r²SCAN run on tetragonal Zr2TiGe2 (P4/mbm) finished: nearest neighbours (Ge–Ge) = 2.60 Å, nearest neighbours (Zr–Ge) = 2.72 Å, nearest neighbours (Ti–Ge) = 2.73 Å
r²SCAN+rVV10 run on triclinic C11H7ClO3 (P-1) finished: nearest neighbours (C–H) = 1.08 Å, nearest neighbours (C–O) = 1.21 Å, nearest neighbours (C–C) = 1.37 Å, nearest neighbours (C–Cl) = 1.73 Å
r²SCAN run on orthorhombic CaAu6In (Amm2) finished: nearest neighbours (Au–Au) = 2.87 Å, nearest neighbours (Au–In) = 2.90 Å, nearest neighbours (Ca–Au) = 2.92 Å
r²SCAN run on monoclinic Ag2IrF7 (C2/c) finished: nearest neighbours (Ir–F) = 1.93 Å, nearest neighbours (Ag–F) = 2.38 Å
r²SCAN run on monoclinic Sr11Mg2Si10 (C2/m) finished: nearest neighbours (Si–Si) = 2.45 Å, nearest neighbours (Mg–Si) = 2.80 Å, nearest neighbours (Sr–Si) = 3.18 Å
r²SCAN+rVV10 run on triclinic C34H28S2 (P-1) finished: nearest neighbours (C–H) = 1.08 Å, nearest neighbours (C–C) = 1.38 Å, nearest neighbours (C–S) = 1.72 Å
r²SCAN+U+rVV10 run on monoclinic AgW2O2Br6 (Cm) finished: nearest neighbours (W–O) = 1.89 Å, nearest neighbours (W–Br) = 2.48 Å, nearest neighbours (Ag–Br) = 2.70 Å
r²SCAN+rVV10 run on triclinic Mn(O2)F4 (P-1) finished: nearest neighbours (O–O) = 1.18 Å, nearest neighbours (Mn–F) = 1.75 Å
r²SCAN run on orthorhombic ordered Ba0.5Ca0.5Zn (Amm2) finished: nearest neighbours (Zn–Zn) = 2.57 Å, nearest neighbours (Ca–Zn) = 3.08 Å, nearest neighbours (Ba–Zn) = 3.38 Å
r²SCAN run on tetragonal CaMg6Ga2 (P4/mmm) finished: nearest neighbours (Ga–Ga) = 2.45 Å, nearest neighbours (Mg–Ga) = 2.76 Å, nearest neighbours (Mg–Mg) = 3.15 Å, nearest neighbours (Ca–Ga) = 3.38 Å
r²SCAN+rVV10 run on SrNdAgSe2S (Cmcm) finished: nearest neighbours (Ag–S) = 2.57 Å, nearest neighbours (Ag–Se) = 2.62 Å, nearest neighbours (Nd–S) = 2.89 Å, nearest neighbours (Sr–S) = 3.00 Å
r²SCAN run on orthorhombic NaCuHfTe2S (Cmcm) finished: nearest neighbours (Cu–S) = 2.32 Å, nearest neighbours (Cu–Te) = 2.58 Å, nearest neighbours (Hf–S) = 2.64 Å, nearest neighbours (Na–S) = 3.08 Å
r²SCAN run on tetragonal ordered Ba0.5Sr0.5AgTeF (P4mm) finished: nearest neighbours (Sr–F) = 2.54 Å, nearest neighbours (Ba–F) = 2.67 Å, nearest neighbours (Ag–Te) = 2.89 Å
r²SCAN run on ZrTi2Ni (Cmcm) finished: nearest neighbours (Ti–Ni) = 2.36 Å, nearest neighbours (Zr–Ni) = 2.69 Å
r²SCAN run on La2Au4InSn3 (P-4m2) finished: nearest neighbours (Au–Sn) = 2.64 Å, nearest neighbours (Au–In) = 2.78 Å, nearest neighbours (La–Sn) = 3.48 Å
r²SCAN run on tetragonal PbBi2Nb2O9 finished: nearest neighbours (Nb–O) = 1.87 Å, nearest neighbours (Bi–O) = 2.31 Å, nearest neighbours (Pb–O) = 2.77 Å
r²SCAN run on tetragonal Ni4AuAl3 (P4/mmm) finished: nearest neighbours (Ni–Al) = 2.44 Å, nearest neighbours (Ni–Au) = 2.63 Å
r²SCAN run on orthorhombic Ti4AgBi (Cmmm) finished: nearest neighbours (Ti–Ti) = 2.77 Å, nearest neighbours (Ti–Ag) = 2.90 Å, nearest neighbours (Ti–Bi) = 2.90 Å
r²SCAN run on rhombohedral AgCd2IO6 (R3) finished: nearest neighbours (I–O) = 1.90 Å, nearest neighbours (Cd–O) = 2.22 Å, nearest neighbours (Ag–O) = 2.31 Å
r²SCAN run on orthorhombic Mo5Pt3 (Cmmm) finished: nearest neighbours (Pt–Pt) = 2.74 Å, nearest neighbours (Mo–Mo) = 2.76 Å, nearest neighbours (Mo–Pt) = 2.78 Å
r²SCAN+rVV10 run on C5H4Br2S4 (P21/c) finished: nearest neighbours (C–H) = 1.09 Å, nearest neighbours (C–C) = 1.36 Å, nearest neighbours (C–S) = 1.65 Å, nearest neighbours (C–Br) = 1.88 Å
r²SCAN run on monoclinic Sc4CPSe2 (P2/m) finished: nearest neighbours (Sc–C) = 2.36 Å, nearest neighbours (Sc–P) = 2.57 Å, nearest neighbours (Sc–Se) = 2.70 Å
r²SCAN run on tetragonal ordered Rb0.5Na0.5CuF4 (I-4) finished: nearest neighbours (Cu–F) = 1.75 Å, nearest neighbours (Na–F) = 2.40 Å, nearest neighbours (Rb–F) = 2.93 Å
r²SCAN run on hexagonal HoRh6Ge4 (P-6m2) finished: nearest neighbours (Rh–Ge) = 2.45 Å, nearest neighbours (Ho–Ge) = 3.09 Å
r²SCAN run on Tl2CuF4 (I4/mmm) finished: nearest neighbours (Cu–F) = 1.88 Å, nearest neighbours (Tl–F) = 2.85 Å
r²SCAN+U run on monoclinic Ca3Cu3(PO4)4 (P2_1/c) finished: nearest neighbours (P–O) = 1.51 Å, nearest neighbours (Cu–O) = 1.90 Å, nearest neighbours (Ca–O) = 2.28 Å
r²SCAN+U run on monoclinic VOF2 (C2) finished: nearest neighbours (V–O) = 1.61 Å, nearest neighbours (V–F) = 1.92 Å
r²SCAN+U run on Cu3FeCmTi3O12 (R-3) finished: nearest neighbours (Ti–O) = 1.94 Å, nearest neighbours (Cu–O) = 1.97 Å, nearest neighbours (Fe–O) = 2.02 Å, nearest neighbours (Cm–O) = 2.59 Å
r²SCAN run on monoclinic AcMnOTe2 (C2/m) finished: nearest neighbours (Mn–O) = 2.11 Å, nearest neighbours (Ac–O) = 2.50 Å, nearest neighbours (Mn–Te) = 2.78 Å
r²SCAN run on cubic KNbO3 finished: nearest neighbours (Nb–O) = 2.00 Å, nearest neighbours (K–O) = 2.83 Å
r²SCAN run on orthorhombic Sr2NiIrAl4 (Amm2) finished: nearest neighbours (Ni–Al) = 2.46 Å, nearest neighbours (Ir–Al) = 2.54 Å, nearest neighbours (Sr–Ni) = 3.03 Å, nearest neighbours (Sr–Ir) = 3.06 Å
r²SCAN+rVV10 run on tetragonal Ba2PtUS6 (I4/m) finished: nearest neighbours (Pt–S) = 2.32 Å, nearest neighbours (U–S) = 2.53 Å, nearest neighbours (Ba–S) = 3.30 Å